| formula | system | functional | remark | work function of the uncoated surface [eV] |
|---|---|---|---|---|
| bare Ir(111) | ordered monolayer of the thiol C11H24OS (R-SH → RS* + ½ H2, R = 11-hydroxyundecyl), 4.49 molecules per nm², 2 per cell | BEEF-vdW on rev-vdW-DF2 geometries | not checked against measurements | 5.72 |